| formula | system | method | remark | Q$_{Bader}$ of Ti (ground state) [e] | q$_{Bader}$(Ti) with the core hole (hole charge included) [e] |
|---|---|---|---|---|---|
| bare TiN(100) | surface Ti atom (bonded to 4 N, and to N of the adsorbate; 0.2 Å below the adsorbate-free surface's top heavy atom; one of 2 alike) beside adsorbed atomic N, coverage 0.86 per nm² | r2SCAN on r2SCAN+rVV10 geometries | a bond of the surface opens | 1.80 | 1.43 |